Simulation summary

At the HLE17 level, Zn₃SeTe₂ in C222, #21 (-0.75% isotropic strain within the (001) plane) (remark: doubtful) shows a hole mass (harmonic mean over directions) of 0.472 m_e. According to HSE12s, RuCuAl₄ in C2/m, #12 has a volume of 14 Å³/atom. According to r2SCAN+rVV10, C5H12Se4 in I-4 has an energy of formation of 0.0 eV/atom. According to DFT-HSE06, PtHgF₆ in R3̄, #148 (under uniaxial strain of +0.8% in the [0001] direction) has a volume of 15 Å³/atom.